Computed values

## Mo2WTa(110) surface (space group Fm-3m), 6.8 Å thick film
PET-OMAD-S (machine-learned potential) results
surface energy: 3.18 J/m^2

## In3PAsSb (space group Cm), (010) surface, 4.4 Å film
r2SCAN results
surface energy: 0.44 J/m^2

## Ni2PI(100) surface (space group Pmn21), 3.5 Å thick film
MACE-MPA-0 (machine-learned potential) results
surface energy: 0.18 J/m^2

## TaZrC2(10-10) surface (space group R-3m), 5.6 Å thick film
MACE-MPA-0 (machine-learned potential) results
surface energy: 3.32 J/m^2

## TaSi2(001) surface (space group I4/mmm), 4.1 Å thick film
r2SCAN results
remark: doubtful: it includes the strain energy of another functional's geometry
surface energy: 2.07 J/m^2

## SnGeO4(100) surface (space group Cmmm), 6.5 Å thick film
PET-OMAD-S (machine-learned potential) results
surface energy: 1.01 J/m^2

## Pb2SeTe(11-20) surface (space group R-3m), 9.0 Å thick film
PBE results
surface energy: 0.23 J/m^2

## monteponite (CdO), (001)-oriented surface, 7.1 Å thick film
BLYP results
remark: doubtful: it includes the strain energy of another functional's geometry
surface energy: 0.28 J/m^2
experiment: CdO (Fm-3m): mean surface energy = 0.5 J/m² (rough surface enthalpy from heat of dissolution of powder, heat of solution calorimetry)

## wurtzite GaP(10-10) surface (space group P63mc), 10.0 Å thick film
SevenNet-0 (machine-learned potential) results
surface energy: 0.63 J/m^2
experiment: GaP (F-43m): surface energy = 2.6 J/m² (single crystal, (100) face, indentation bend fracture)

## CoVZr2H6(010) surface (space group Amm2), 3.6 Å thick film
MACE-MPA-0 (machine-learned potential) results
surface energy: 1.38 J/m^2

## NiS (space group Fm-3m), (001) surface, 18.6 Å film
PBE results
remark: doubtful: it includes the strain energy of another functional's geometry
surface energy: -0.12 J/m^2

## ReIrLi2O6(11-20) surface (space group R-3), 5.1 Å thick film
LDA results
remark: doubtful: it includes the strain energy of another functional's geometry
surface energy: 1.39 J/m^2

## W2NbTaSi8(010) surface (space group Cmm2), 12.0 Å thick film
PBE results
remark: doubtful: it includes the strain energy of another functional's geometry
surface energy: 2.19 J/m^2

## Co2VTiSi2(010) surface (space group P21/m), 3.6 Å thick film
PBE results
surface energy: 2.40 J/m^2

## Al3Ga2As5(11-20) surface (space group Cm), 8.0 Å thick film
PET-MAD-S 1.6 (machine-learned potential) results
surface energy: 0.78 J/m^2

## W(110) surface, 11.2 Å thick film
PET-MAD-S 1.6 (machine-learned potential) results
surface energy: 3.52 J/m^2
experiment: W (bcc, Im-3m): mean surface energy = 2.8 J/m²

## TiHfSi2(010) surface (space group P21/m), 5.6 Å thick film
PBEsol results
remark: doubtful: it includes the strain energy of another functional's geometry
surface energy: 2.09 J/m^2

## Sn2Ni3Sb2(001) surface (space group C2/m), 5.1 Å thick film
PBE results
remark: doubtful: it includes the strain energy of another functional's geometry
surface energy: 0.54 J/m^2

## TiHfN2(110) surface (space group P4/mmm), 8.8 Å thick film
PBE results
surface energy: 1.35 J/m^2

## LaSH(100) surface (space group P4/nmm), 8.1 Å thick film
r2SCAN+SOC results
remark: doubtful: it includes the strain energy of another functional's geometry
surface energy: 0.99 J/m^2

## Pd5PtSi3(010) surface (space group Amm2), 5.6 Å thick film
PBE results
surface energy: 1.42 J/m^2

## zinc-blende ZnS (space group F-43m), (110) surface, 3.8 Å film
PET-OMat-S (machine-learned potential) results
surface energy: 0.32 J/m^2

## Zr6CN5(100) surface (space group C2/m), 9.7 Å thick film
PW91 results
remark: doubtful: it includes the strain energy of another functional's geometry
surface energy: 2.56 J/m^2

## TiO2 (space group Pnma), (010) surface, 5.7 Å film
PBEsol results
remark: doubtful: it includes the strain energy of another functional's geometry
surface energy: 0.30 J/m^2
experiment: TiO2 (rutile, P42/mnm): mean surface energy = 2.2 J/m² (anhydrous surface)